Crystal, Case, Functional, Remark, Transition level above valence band of Si0.75Ge0.25 (0/-1) [eV]
Si vacancy near the SiO2/Si0.75Ge0.25(110) interface (Si0.75Ge0.25 strained to Si), "depth in Si0.75Ge0.25 = 4.7 Å relative to interface 1, first-shell neighbours 1×Ge, 3×Si", DFT-r2SCAN, one site in one model; the same calculation in HSE06 missed its lab check, 0.39